DFT results

- amorphous mixed oxide of indium, gallium and zinc in the atomic proportions 3:2:1, O atom (bonded to 3 In and 1 Zn; 3.47 Å from the defect) at an O vacancy (charge +2; the missing O was bonded to 1 In and 2 Ga; nearest metals In at 1.9 Å, Ga at 2.2 Å, Ga at 2.7 Å, Ga at 3.4 Å and Ga at 3.5 Å): HSE06 on r2SCAN geometries (remark: such values missed their lab check; a learned potential made the glass; includes a lasting rearrangement of the glass) ¹⁷O NMR quadrupolar coupling parameter C_Q 2.17 MHz
- bare β-Ga2O3(010), surface Ga atom (bonded to 3 O, and to F of the adsorbate; 0.3 Å below the adsorbate-free surface's top heavy atom; one of 2 alike) beside reacted SiF4 (split into F3Si (on Ga and O) and F (on Ga)), coverage 0.73 per nm²: HSE06 ΔSCF on r2SCAN+rVV10 geometries (remark: its lab check passed, but had no case like this; the surface is metastable, as it has a lower form; other products may be lower) XPS chemical shift of Ga 2p3/2 from the substrate component 0.49 eV
- the reaction HCOOH* → COOH* + H* on Mo(321) precovered with 1.8 acac per nm², 1.67 nm² cell, acac: acetylacetonate: rev-vdW-DF2 (remark: not checked against measurements; the layer has a lower arrangement that the search missed) reaction energy relative to isolated adsorbed species, without coadsorbate interactions -0.84 eV
- amorphous In-Ga-O with In:Ga = 2:1, O atom (bonded to 3 In and 1 Ga; to 3 In without the defect; 3.63 Å from the defect) at two interstitial H from a split H2 (charge 0; as one H on metal and a hydroxyl; the metals nearest to either H are In at 1.8 Å, Ga at 2.6 Å, In at 2.7 Å, In at 2.7 Å and In at 2.8 Å): r²SCAN (remark: such values missed their lab check; a learned potential made the glass) ¹⁷O NMR quadrupolar coupling parameter C_Q 3.17 MHz, electric field gradient asymmetry parameter 0.47
- Hf-doped ZnO (P63mc, 6.25% of Zn sites substituted, 2.6×10²¹ cm⁻³), periodic array of neutral dopants, at the undoped r2SCAN lattice, site symmetry 3m, no spin-orbit coupling: LAK on r2SCAN geometries (remark: the same calculation in HSE06 missed its lab check; another form is close in energy, and other methods may prefer it) increase in the optical gap ΔE_g,opt (undoped host, rigid bands, equal electron density) 2.721 eV, optical mass for the same number of electrons added to the frozen bands of the undoped host 0.697 m_e, unscreened intraband plasma energy ħω_p of the dopant-free host with the Fermi level rigidly shifted to the same electron density 3.24 eV
- TaN in P-6m2, Ga migration by the interstitial mechanism: r²SCAN Bader charge of Ga in the lowest-energy configuration -0.43 e, local magnetic moment on Ga in the most stable configuration 0 Bohr magnetons, defect relaxation volume in the ground state 22.7 Å³, closest Ga-N contact in the lowest-energy structure 1.86 Å, closest Ga-Ta contact in the lowest-energy structure 2.38 Å
- tantalum in Im-3m, interstitial S diffusion: RPBE + harmonic transition-state theory on rescaled r2SCAN geometries and vibrations (remark: not checked against measurements) base-10 logarithm of the diffusivity D (m²/s) at 100 °C -21.9, base-10 logarithm of the diffusivity D (m²/s) at 400 °C -15.1, base-10 logarithm of the diffusivity D (m²/s) at 800 °C -12.0, diffusion E_a (local Arrhenius slope, 400 °C) 1.12 eV, log₁₀[D₀/(m² s⁻¹)] at 400 °C -6.7
- MgO(100) (clean surface), F atom (in C4F5; bonded to C; F-C 1.31 Å; one of 2 alike) of reacted hexafluorobutadiene (split into C4F5 (on Mg and O) and F (on Mg)), coverage 0.71 per nm²: r2SCAN+rVV10 (remark: other products may be lower) height above the topmost non-hydrogen atom of the adsorbate-free surface 5.5 Å
- H2* → 2 H* on silicon-terminated tetragonal MoSi2(112) precovered with 8.1 chlorine atoms per square nanometre, 1.24 nm² cell: rev-vdW-DF2 (remark: this method missed its lab check on clean surfaces' barriers; the surface itself rearranges; the layer rearranges into a lower form than its reference; the layer has a lower arrangement that the search missed; counts from the reactant's rearranged layer; may include a further rebuilding of the surface; DFT didn't follow the whole path) transition-state energy relative to the adsorbed reactant 0.86 eV
- corundum (alumina), substitutional Ta on the Al site (Ta_Al), net spin 1 μB at charge -3 and 0 μB at charge -4, in a metastable form at charge -4: DD-r2SCAN (remark: one charge is never the lowest (negative U); such values missed their lab check) vertical optical transition energy for electron ionization at q = -4 2.08 eV, vertical emission energy for radiative hole capture at charge state -4 8.07 eV
- reaction of H2PO4⁻(aq) with the low-k SiOCH model cluster Si(CH3)2(OH)-OSiH3 that cleaves the Si–O bond, 3 further explicit waters, etchant at 1 mol/L, an alternative to the lowest path found, direct path with no adduct: r2SCAN-D4/SMD//B3LYP-D4 (remark: this method missed its lab check) largest free energy barrier at 25 °C measured from the reactants or any preceding minimum 94.6 kJ/mol
- amorphous SiO2 with 4.1 OH/nm², band of the antisymmetric deformation of CH3 bonded to C (mixed with the scissor of CH2 bonded to two C; 2 modes per cell) at the reacting site after the step O-H* + O-Si(nPr)Cl2* → (O)2Si(nPr)Cl* + HCl (earlier: Si(nPr)Cl3 binds at O-H and loses Cl as HCl), 1.5 nm² cell: rev-vdW-DF2 (remark: not checked against measurements; one small patch, and a learned potential made the glass; the product may have lower forms) I_IR per cell (E ⊥ surface) 2.9 km/mol
- β-Si3N4(0001) terminated with 6.0 NH2 and 6.0 NH groups per nm², reaction N-WF3(NH2)2* + NH3 → N-WF2(NH2)3* + HF (co-reactant's ligand exchange; following N-H* + WF6 → N-WF5* + HF and then N-WF5* + NH3 → N-WF4(NH2)* + HF and then N-WF4(NH2)* + NH3 → N-WF3(NH2)2* + HF; the grafted W is bonded to one N of the surface; one surface proton has also moved), 1.50 nm² cell: r2SCAN+rVV10 product bond length r(W–N) for the newly formed bond 1.99 Å
- 8-formula-unit BaZrO3 perovskite supercell with 1 Mg substituted for Ba, stress-free, space group Amm2, pseudocubic axes a ≤ b ≤ c: r2SCAN+rVV10 (remark: this method missed its lab check; the cell is polar, so this may be a frozen ferroelectric's response) soft-mode wavenumber along a 220 1/cm, frequency of the b-polarised soft phonon 226 1/cm, soft phonon frequency for polarization along c 226 1/cm, relative contribution of the soft mode to the lattice dielectric constant along a 0.54, relative weight of the soft mode in the phonon part of the permittivity (E ∥ b) 0.17, ratio of the soft-mode dielectric strength to the ionic permittivity along c 0.17
- zircon (ZrSiO4), interstitial Mg atom (Mg_i): DD-RSH-CAM (remark: the carriers may be the host's own; a lower state may be missing; a further charge may be stable; this method missed its lab check) maximum stable charge state 2 e, minimum stable charge q_min 0.00 e
- C diffusion along the Σ3 (111)[1-10] symmetric tilt grain boundary in fcc Cu: PBEsol (remark: the same calculation in r2SCAN missed its lab check) E_a along [1-10], with any defect formation energy included 1.01 eV, E_a along [11-2], with any defect formation energy included 1.01 eV, minimum activation energy over directions, referenced to bulk diffusion -0.19 eV, Q_gb,min − Q_bulk + E_seg -0.23 eV
- Si-Si bond rupture of Si(OH)F-Si under attack by water (with help from H3PO4) in aqueous solution, on an edge of a ten-atom cage of silicon with H caps, as on a (100) face (cluster model), 3 further explicit waters, etchant at 1 mol/L, associative path: ωB97M-V/C-PCM//B3LYP-D4 (remark: this method missed its lab check; in ωB97M-V/SMD it lies below a neighboring minimum, so is no barrier from that side) activation free energy ΔG‡ from the isolated reactants to TS1 at 25 °C (H transfer with formation of the Si-O bond) 88.8 kJ/mol
- amorphous Ga-Zn-O with Ga:Zn = 5:1, O atom (bonded to 2 Ga and 1 Zn; 3.18 Å from the defect) at interstitial H (charge +1; as a hydroxyl; nearest metals Ga at 2.4 Å, Ga at 2.5 Å, Ga at 2.7 Å, Ga at 3.1 Å and Ga at 3.4 Å): r²SCAN (remark: such values missed their lab check; a learned potential made the glass; includes a lasting rearrangement of the glass) ¹⁷O NMR quadrupolar coupling parameter C_Q 5.93 MHz, electric field gradient asymmetry parameter 0.40
- polar orthorhombic (Pca21) Hf0.75Zr0.25O2 with Sc on 12.5% of the cation sites and compensating vacancies on 3.12% of the O sites, stress-free, one quasi-random Hf21Zr7Sc4O62 cell, uniform polarization reversal with the polar and spacer layers swapping roles: r²SCAN (remark: not checked against measurements) energy barrier for polarization reversal 40.5 meV per formula unit, energy of the switched state referenced to the as-built state, dopants staying on the same sites 26.1 meV per formula unit, c-axis spontaneous polarization, half the polarization change on switching 39.8 μC cm⁻²
- O out-diffusion at Sc-terminated ScSi(010), axes c < a < b, the most weakly bound atom of an adsorbed layer of 10.3 O atoms/nm² (6 per cell), with the others left on the surface, from its most stable site 2.15 to 4.3 Å deep to that up to 2.15 Å deep: r2SCAN+rVV10 on rescaled rev-vdW-DF2 geometries (remark: not checked against measurements; a whole plane shifted sideways, so it may depend on the slab's size; the saddle leads to a state with a displaced host atom) overall ΔE‡ (no ZPE correction) 0.92 eV
- H2* → 2 H* on silicon-terminated tetragonal WSi2(112) precovered with 8.0 chlorine atoms per square nanometre, 1.24 nm² cell: harmonic transition-state theory on RPBE//rev-vdW-DF2 (remark: the surface itself rearranges; the layer has a lower arrangement that the search missed; may include a further rebuilding of the surface; the saddle is mainly another motion than the bond's breaking; the reactant is unbound in this method, so this means little) log₁₀ of the forward rate constant k_f (s⁻¹) at 200 °C 1.0, log₁₀ of the forward rate constant k_f (s⁻¹) at 300 °C 2.6, log₁₀ of the forward rate constant k_f (s⁻¹) at 400 °C 3.7
- amorphous Ga-Zn-O with Ga:Zn = 1:2, hydroxyl's O at interstitial H (charge -1; with two electrons trapped on metals): LAK ΔSCF on r2SCAN geometries (remark: a learned potential made the glass; without the cell's charged background, about 0.2 eV higher per unit of positive charge; some sites may ionize in a larger cell; some sites aren't minima in HSE06; most sites include a lasting rearrangement of the glass; most sites are probably less stable than at charge +1) average O 1s binding energy shift of the 6 O atoms coordinated by 2 Zn, with respect to the O average in the defect-free film 0.59 eV, average O 1s binding energy shift of the 8 O atoms coordinated by 3 Zn, with respect to the O average in the defect-free film 1.07 eV
- Mo at the Σ3 (111)[1-10] symmetric tilt grain boundary in bcc W, substituting for W, 5.75 solute atoms per nm²: PBEsol+SOC + Landauer transport (remark: the same calculation in r2SCAN missed its lab check on pure metals' clean boundaries; may not be converged) RA_doped − RA_clean 0.050 fΩ m², area-normalized resistance 1.49 fΩ m², mean electron reflection probability 54.2 %, Landauer–Büttiker conductance per unit area 0.3625 ×10¹⁵ S/m²
- the reaction H2O* + Cl* → HCl* + OH* on Al-terminated Ni2Al3(10-11): rev-vdW-DF2 (remark: this method missed its lab check; a lower minimum lies just before the saddle) activation barrier with respect to the separately adsorbed reactants 0.78 eV
- amorphous carbon-doped silicon oxide (SiCOH) with a methyl/Si molar ratio of one third (represented by Si30C10O55H30), one NH3 molecule, at one cell's bottleneck, centred 1.11 Å from the nearest atom of the undisturbed glass, closest contact H to H 2.08 Å: rev-vdW-DF2 on r2SCAN+rVV10 geometries (remark: not checked against measurements; the glass is a bond-switching model; a lower path may be missing; the top is approximate, as no saddle converged) percolation barrier for permeation through the glass, measured from the free gas 0.36 eV, bottleneck energy of the easiest diffusion path through the glass, relative to the most stable site 0.87 eV
- monolayer NbOCl2 in the NbOI2 structure, at +4% strain along the halogen-bridged axis with the other axis held, in a form with no polar shift, on the polar form's lattice: r²SCAN (remark: not checked against measurements) ΔE relative to the polar phase 50.51 meV per 8-atom cell
- P-4m2 phase of GaAlAs2 with carbon substituted for 6.25% of its aluminum atoms (6.8×10²⁰ dopants per cm³), ordered alloy, periodic array of neutral dopants, at the undoped r2SCAN lattice, no spin-orbit coupling: r²SCAN (remark: not checked against measurements) C-projected weight of the conduction-band edge 1.6 %, conduction-band-edge spin splitting ΔE_c (minority − majority) 0.020 eV
- reaction NiCp2* → Ni(Cp)* + (Cp)* on Ni/Si-terminated NiSi(111) precovered with 5.2 Cl per nm², 1.54 nm² cell: r2SCAN+rVV10//rev-vdW-DF2 (remark: the same calculation in rev-vdW-DF2 missed its lab check on clean surfaces' barriers; the layer rearranges into a higher form than its reference, and a lower one may exist; the search may have missed a lower arrangement of the layer; any barrier to entering the layer is left out; DFT didn't follow the whole path) E_a,app (from the gas-phase reactant) 0.58 eV
- wurtzite ZnO alloyed with Cd at 8.33% of the cation sites, (0001) film at -1% biaxial strain, one quasi-random Zn44Cd4O48 cell, uniform polarization reversal through the layered hexagonal structure: r2SCAN+rVV10 mean anion travel with respect to the cation sublattice 1.325 Å, average dynamical charge per anion along the switching path -1.97 e
- tungsten carbide in P-6m2, substitutional Bi on the C site (Bi_C), rich limits set by the pure elements or spontaneous vacancies, ignoring other compounds: r²SCAN (remark: not checked against measurements) Bi impurity formation energy in the W-rich limit, referenced to bulk Bi 11.38 eV, Bi impurity formation energy in the C-rich limit, referenced to bulk Bi 11.84 eV
- reaction Pt(CH3)2(cod)* → Pt(CH3)2* + cod* on Pt(111), cod: 1,5-cyclooctadiene: RPBE//rev-vdW-DF2 (remark: this method puts whole depositions too far uphill) reaction energy relative to isolated adsorbed species, without coadsorbate interactions -0.66 eV
- Al(CH3)2Cl adsorbate on Al-terminated Al3Ti(110) bearing 15.0 F atoms nm⁻², 1.4 nm² cell: optB88-vdW//rev-vdW-DF2 (remark: the same calculation in rev-vdW-DF2 missed its lab check on clean surfaces; the surface itself rearranges; the layer rearranges into a higher form than its reference, and a lower one may exist; the layer has a lower arrangement that the search missed; may include a further rebuilding of the surface) adsorption energy (negative values indicate binding) -1.33 eV